DFT results

| Crystal | Space group | System | Theory | Result |
|---|---|---|---|---|
| Rb2AuCuSe2 | C2/m, No. 12 | +1% [001] uniaxial strain | SevenNet-0 (machine-learned potential) | energy difference ΔE with respect to the unstrained lattice 0.255 meV per atom; axial stress under uniaxial loading (tensile positive) 0.239 GPa |
| Hg4Zn2S3Se3 | P3m1, No. 156 | biaxially strained by -1.5% in the (0001) plane | PBEsol | energy difference ΔE with respect to the unstrained lattice 3.155 meV per atom; mean in-plane stress σ∥ (positive = tensile) -1.360 GPa |
| Zr4Si2CN | P-3m1, No. 164 | (0001) biaxial strain, ε∥ = -2.25%, ε⊥ = 0 | MACE-MPA-0 (machine-learned potential) | energy difference ΔE with respect to the unstrained lattice 18.62 meV per atom; mean in-plane stress σ∥ (positive = tensile) -8.449 GPa |
| In3GaTe2SeS | Cm | +4.5% shear strain between [001] and [010] | r2SCAN+D3(BJ) | energy difference ΔE with respect to the unstrained lattice 4.659 meV per atom; tangential stress 1.054 GPa |
| L21 FeCo2Ga | - | +0.75% [111] uniaxial strain | CHGNet 0.3.0 (machine-learned potential) | energy difference ΔE with respect to the unstrained lattice 0.388 meV per atom; axial stress under uniaxial loading (tensile positive) 1.336 GPa |
| scheelite-type yttrium orthovanadate | - | biaxially strained by -3% in the (100) plane | r2SCAN | energy difference ΔE with respect to the unstrained lattice 15.57 meV per atom; mean in-plane stress σ∥ (positive = tensile) -7.108 GPa |
| Si2N2O | Cmc21 | +3.38% shear strain between [001] and [100] | r2SCAN | energy difference ΔE with respect to the unstrained lattice 2.702 meV per atom; tangential stress 2.159 GPa |
| cinnabar-type mercury(II) oxide | - | biaxially strained by +4.5% in the (11-20) plane | r2SCAN+D3(BJ) | energy difference ΔE with respect to the unstrained lattice 13.22 meV per atom; mean in-plane stress σ∥ (positive = tensile) 2.738 GPa |
| Fr2WOCl5 | I4mm | +2% biaxial strain in the (001) plane | r2SCAN | energy difference ΔE with respect to the unstrained lattice 1.395 meV per atom; mean in-plane stress σ∥ (positive = tensile) 0.287 GPa |
| Al3As2Sb | I-4m2, No. 119 | (001) biaxial strain, ε∥ = -4.5%, ε⊥ = 0 | PET-OMat-S (machine-learned potential) | energy difference ΔE with respect to the unstrained lattice 49.23 meV per atom; mean in-plane stress σ∥ (positive = tensile) -7.507 GPa |
| Cs2MgI2Cl2 | I4/mmm, No. 139 | uniaxially strained by -2.25% along [100], zero transverse strain | LDA | energy difference ΔE with respect to the unstrained lattice 2.408 meV per atom; axial stress under uniaxial loading (tensile positive) -1.040 GPa |
| ScInSe2 | P6_3/mmc, No. 194 | biaxially strained by -2% in the (0001) plane | PET-OMat-S (machine-learned potential) | energy difference ΔE with respect to the unstrained lattice 5.065 meV per atom; mean in-plane stress σ∥ (positive = tensile) -1.623 GPa |